Computed values

crystal & space group & functional & mass density [g cm⁻³] & E_hull (compound itself excluded from the hull) [meV per atom] & E_coh [eV atom⁻¹] & total DOS at the Fermi energy [per eV per atom] & measured \\
\hline
TaP & P-6m2 & r²SCAN & 11.15 & 5 & 6.69 & 0.14 & TaP (I41md): density 11.143 g/cm³ (X-ray) \\